According to optB88-vdW, trigonal Bi$_{2}$MnSe$_{4}$ has a V/N of 27.3 Å^3/atom.
According to PET-MAD-S 1.6 (machine-learned potential), orthorhombic AuBi$_{4}$ (space group Ccce, no. 68) (remark: without LO-TO splitting) has an ω$_{max}$(Γ) of 100 cm^-1.
According to MACE-MPA-0 (machine-learned potential), rhombohedral AlInO$_{3}$ (space group R$\bar{3}$c, no. 167) (remark: without LO-TO splitting) has an ω$_{max}$(Γ) of 667 cm^-1.
According to MACE-MPA-0 (machine-learned potential), monoclinic NNbO$_{3}$Zr (space group P2$_{1}$, no. 4) has a ΔE$_{f}$ of -2.59 eV/atom.
At the PET-OMAD-S (machine-learned potential) level, monoclinic AlAs$_{5}$Ga$_{6}$Sb$_{2}$ (space group Cm, no. 8) shows a ΔE$_{f}$ of -0.25 eV/atom.
According to r2SCAN, orthorhombic F$_{12}$Fe$_{5}$Li (space group Cmmm, no. 65) has a net magnetic moment μ of 0.26 μB/atom.
According to PBE, hexagonal AsKSn (space group P6$_{3}$mc, no. 186) (remark: doubtful: it includes the strain energy of another functional's geometry) has a ΔE$_{f}$ of -0.40 eV/atom.
At the PBEsol level, C15 HfNi$_{2}$ (space group Fd$\bar{3}$m, no. 227) shows a near-Fermi-level density of states (DOS, window half-width ≈ 0.2 eV) of 0.646 states/eV per atom, a G$_{VRH}$ of 93.25 GPa, an aggregate Young's modulus Y (VRH) of 241.7 GPa, an elastic modulus C$_{44}$ of 101.3 GPa, a transverse acoustic velocity v$_{T}$ in polycrystalline form of 2.751 km s⁻¹ and a θ$_{D}$^el of 386.0 K.
According to LDA, tetragonal CSi$_{2}$Sn$_{3}$ (space group I$\bar{4}$m2, no. 119) has a lowest ω$_{opt}$(Γ) (< 0 if imaginary) of 58.10 cm^-1.
At the PET-OMat-S (machine-learned potential) level, rhodochrosite (MnCO3) (space group R-3c) (+1% uniaxial strain along [11-20], other dimensions held) shows a total energy per atom referenced to zero strain of 0.672 meV/atom and a σ (uniaxial, tension positive) of 1.969 GPa.
According to r2SCAN+D4, high quartz (O$_{2}$Si) (+4.5% shear strain between [11-20] and [1-100]) has a computed band-gap energy of 6.09 eV. Measurements on unstrained O2Si (amorphous, fused silica) find a band gap of 9.0 eV (298 K).
According to SevenNet-l3i5 (machine-learned potential), rhombohedral Ge$_{7}$Si$_{3}$ (space group R3m, no. 160) has an elastic modulus C$_{44}$ of 31.30 GPa, a ν$_{H}$ of 0.294, a theoretical Vickers hardness (H$_{v}$, empirical model) of 5.138 GPa, a v$_{L}$ (polycrystal) of 5.179 km s⁻¹, a transverse acoustic velocity v$_{T}$ in polycrystalline form of 2.796 km s⁻¹ and a θ$_{D}$^el of 328.6 K.